Computed values

Task: estimate the r2SCAN+rVV10 result for Sc₃SbTe₂ (space group #71).
Answer: atomic volume 25.2 Å3/atom

Task: estimate the DFT-r2SCAN result for TlSc₄Se₃ (space group #166).
Answer: formation enthalpy -1.44 eV per atom

Task: estimate the DFT-HSE06 result for Mg₃V₂O₈ (magnesium orthovanadate) (space group #64).
Answer: computed minimum direct band gap 5.00 eV
Experimentally, it has an optical gap of 3.85 eV (fundamental absorption boundary, optical absorption).

Task: estimate the DFT-r2SCAN result for BiInS₂ (space group #11).
Answer: magnetization M 0.00 Bohr magnetons per atom

Q: What does DFT-r2SCAN give for SrIrTeO₆ (space group #149)?
A: The formation enthalpy is -1.60 eV per atom.

Task: estimate the DFT-HSE06 result for Pt₄SeS₃ (space group #115).
Answer: computed energy gap 1.58 eV

Q: What does r2SCANh give for Sr₂₄Sn₃GeO₃₂ (space group #221)?
A: The formation enthalpy is -2.77 eV per atom.

Q: What does HSE06 with independent particles give for ZrMo₂O₈ (zirconium molybdate) (space group #12) (wavelength: 589)?
A: The linear absorption coefficient at a wavelength of 589 nm from HSE06 hybrid-functional bands is 0 per μm, the HSE06 high-frequency dielectric constant in the independent-particle approximation is 3.88 and the Abbe number ν_d calculated with HSE06 bands is 25.7.

Task: estimate the DFT-r2SCAN result for the (001) surface of Hf₃PdC (space group #63).
Answer: surface energy γ 2.17 J/m^2

Q: What does the study of a defect (r2SCAN, against HSE06's band edges, with one trapped carrier's self-interaction removed) give for the Na_Sr defect in brownmillerite Sr₂In₂O₅?
A: The defect formation energy at mid-gap under the most favorable growth conditions is 0.87 eV.

Q: What does DFT-r2SCAN give for Ca2Pd3Ga (space group R-3m)?
A: The formation enthalpy is -0.81 eV per atom.

Q: What does DFT-r2SCAN give for Zr6ON2 (space group P42/mnm) (slab: large)?
A: The DFT-r2SCAN adsorption energy of atomic hydrogen is -1.318 eV.

Q: What does DFT-HSE06 give for Sm3GaS6 (space group Pnnm) (remark: 4f levels left out)?
A: The computed energy gap is 1.58 eV.

Task: estimate the DFT-HSE06 result for SrCaMg(BO₃)₂ (space group #8).
Answer: computed energy gap 6.31 eV

Q: What does r2SCAN+rVV10 give for the (001) surface of CaPb2O2Br2 (space group C2/m)?
A: The electron affinity (semilocal DFT) is 3.36 eV and the semilocal ionisation potential IP = E_vac − E_V is 6.11 eV.

Q: What does DFT-HSE06 give for Rb₂Ga₂Se₃ (space group #12)?
A: The computed energy gap is 2.01 eV.

Task: estimate the DFT-r2SCAN result for chalcopyrite zinc tin phosphide (no spin).
Answer: atomic volume 22.6 Å3/atom

Q: What does r2SCAN+rVV10 give for the (331) surface of Ru2FeSn (space group Fm-3m)?
A: The surface energy γ is 2.58 J/m^2.

Q: What does derived from a search for surface states (r2SCAN) give for chalcopyrite cadmium tin phosphide (space group #122) (remark: may differ on a face or cut of like energy)?
A: The bulk bandgap retention at the surface with a semilocal functional is 100 %.

Q: What does DFT-r2SCAN give for WGe2 (space group I4/mmm)?
A: The density is 12.10 g cm⁻³, the energy relative to competing phases is 129 meV/atom, the cohesive energy (E_coh) is 5.11 eV per atom and the DOS(E_F) is 0.20 per eV per atom.
Measurements on it find a density of 12.1 g/cm³ (MoSi2 type, X-ray density, Ge-rich limit of homogeneity range, X-ray powder diffraction).

Task: estimate the DFT-r2SCAN result for the (111) surface of Mn₂FeCoP₂ (space group #26).
Answer: surface energy γ 1.81 J/m^2

Task: estimate the DFT-r2SCAN result for Sr₃Ru₂O₇ (bilayer strontium ruthenate) (space group #36).
Answer: formation enthalpy -2.23 eV per atom

Q: What does DFT-r2SCAN give for Zr₈V₁₅O₅₂(AsO₄) (space group #146)?
A: The density is 2.93 g cm⁻³, the energy relative to competing phases is 0 meV/atom and the cohesive energy (E_coh) is 6.31 eV per atom.

Q: What does r2SCAN+rVV10 give for the (110) surface of rock-salt LuBi (space group Fm-3m)?
A: The surface energy γ is 1.02 J/m^2.